Computed values

* KY₂CuS₄ (Cmcm): r²SCAN+rVV10 calculated direct band gap 1.24 eV
* NaTe₂O₆ (C2/m): r²SCAN, of the electrons alone, at long wavelengths optical refractive index 2.268, optical birefringence 0.311
* Y2Ag (I4/mmm): r²SCAN net spin moment 0.00 μB per atom
* MnHfN2 (I41/amd): r²SCAN V/N 11.3 Å³ per atom
* Cs₂Cd₆As₅ (Imm2): r²SCAN ΔE_f -0.25 eV/atom
* cubic perovskite cesium magnesium chloride (Pm3̄m): LDA R(58.4 nm) from TDDFT 13.6 %, R(30.4 nm) from TDDFT 0.38 %, absorption length at 58.4 nm (TDDFT) 10.1 nm, absorption length at 30.4 nm (TDDFT) 165.0 nm
* Cs₄HgP₂ (R3̄m): r²SCAN net spin moment 0.00 μB per atom
* Na₂ZnSiS₄ (I4̄): GGA-PBEsol net spin moment 0.00 μB per atom